Computed values

At the PET-MAD-S 1.6 (machine-learned potential) level, ZnSn2Bi (space group R3m) (remark: without LO-TO splitting) shows a highest-frequency Γ mode without LO–TO splitting of 147 cm⁻¹.
At the GGA-PBEsol level, SnHgS2 (space group P-1) (remark: without LO-TO splitting) shows a highest-frequency Γ mode without LO–TO splitting of 291 cm⁻¹.
According to PET-OMat-S (machine-learned potential), Cu2SnSSe2 (space group Cmc21) (remark: without LO-TO splitting) has a highest-frequency Γ mode without LO–TO splitting of 265 cm⁻¹.
At the SevenNet-0 (machine-learned potential) level, Pt3Cu2 (space group P-3m1) (remark: without LO-TO splitting) shows a highest-frequency Γ mode without LO–TO splitting of 239 cm⁻¹.
At the GGA-PBEsol level, Mg3Y3CuSi2 (space group P-62m) (remark: without LO-TO splitting) shows a highest-frequency Γ mode without LO–TO splitting of 303 cm⁻¹.
At the PET-OMAD-S (machine-learned potential) level, Ge5Te6 (space group C2/m) (remark: without LO-TO splitting) shows a highest-frequency Γ mode without LO–TO splitting of 175 cm⁻¹.
According to MACE-MPA-0 (machine-learned potential), Fe4CoSi (space group P4/mmm) (remark: without LO-TO splitting) has a highest-frequency Γ mode without LO–TO splitting of 315 cm⁻¹.
At the N12 level, LiRhSe2 (space group P-3m1) (remark: without LO-TO splitting) shows a highest-frequency Γ mode without LO–TO splitting of 285 cm⁻¹.
According to PET-OMat-S (machine-learned potential), Sr2AuN (space group P21/m) (remark: without LO-TO splitting) has a highest-frequency Γ mode without LO–TO splitting of 378 cm⁻¹.
At the GGA-PBEsol level, MgZr2Sn (space group I4/mmm) (remark: without LO-TO splitting) shows a highest-frequency Γ mode without LO–TO splitting of 281 cm⁻¹.
At the PET-MAD-S 1.6 (machine-learned potential) level, In3Se2 (space group Fdd2) (remark: without LO-TO splitting) shows a highest-frequency Γ mode without LO–TO splitting of 161 cm⁻¹.
At the EAM (force field) level, Au2Ag3 (space group C2/m) (remark: without LO-TO splitting) shows a highest-frequency Γ mode without LO–TO splitting of 165 cm⁻¹.